AlAgZr2 in P4/mmm by r2SCAN+rVV10 → calculated E_gap 0.00 eV
ZnPdIrCa2 in Cm by PET-OMAD-S (machine-learned potential) → V/N 20.1 Å3/atom
CdMgSSe in P3m1, biaxial ε_∥ = +1%, (0001) plane by HSE06 → calculated minimum vertical band gap 2.284 eV
hafnium disulphide (HfS2) in Pca21 by HISS+SOC → calculated minimum vertical band gap 2.736 eV
MoTaNb2 in C2/m by PBEsol (remark: without LO-TO splitting) → highest Γ-point phonon frequency 222 cm^-1
ScTlF6 in R-3, +3.6% uniaxial strain parallel to [0001] by HSE06 → calculated minimum vertical band gap 6.210 eV
Ag2PbS2 in P-3m1 by PBEsol (remark: without LO-TO splitting) → highest Γ-point phonon frequency 248 cm^-1
SrCaTi2O6 in R3 by HSE06 (remark: doubtful: it includes the strain energy of another functional's geometry) → formation energy referenced to the R-3 phases of CaTiO3 and SrTiO3 1.168 meV/atom